Calculated properties

At the HSE06 on r2SCAN geometries level, a Zn atom (bonded to 4 O; 3.47 Å from the defect) at an O vacancy holding one H (charge +1; as H on metal; the missing O was bonded to 3 Ga and 1 Zn; nearest metals Ga at 2.1 Å, Zn at 2.2 Å, Ga at 2.4 Å, Ga at 2.5 Å and Ga at 3.1 Å) in reduced-density amorphous InGaZnO4 (ρ = 5.53 g cm⁻³) (remark: such values missed their lab check; a learned potential made the glass; the structure isn't a minimum in HSE06; the sign means little, as η is near 1) shows a ⁶⁷Zn C_Q of -19.4 MHz.